Calculated properties

compound; symmetry; theory; B0 [GPa]
Y6AsSb5; No. 12; GGA-PBEsol; 68
Pd6AgBi; No. 123; GGA-PBEsol; 167
Ca4RhAg3; No. 166; PET-OMAD-S (machine-learned potential); 48
La2YScO6; No. 14; GGA-PBEsol; 156
Au4In; I4/m; PET-OMat-S (machine-learned potential); 110
Ta2MnRu; P4/mmm; MACE-MPA-0 (machine-learned potential); 241
NaLiPbGeCl6; No. 146; PET-OMAD-S (machine-learned potential); 14
ScZrCu4Ga2; No. 187; PET-MAD-S 1.6 (machine-learned potential); 114